DFT results

thallium dihydrogen phosphite (TlH₂PO₃) (#33) | r2SCAN+SOC | valence-band spin splitting Δ_v: 5 meV | conduction band spin-splitting energy: 63 meV | coefficient α of the linear-in-k spin splitting in the conduction band: 0.42 eV Å
barium borate (BaB₂O₄) (#60) | r2SCAN+SOC | valence-band spin splitting Δ_v: 0.00 meV | α (VB spin splitting): 0.00 eV Å | conduction band spin-splitting energy: 0.00 meV | coefficient α of the linear-in-k spin splitting in the conduction band: 0.00 eV Å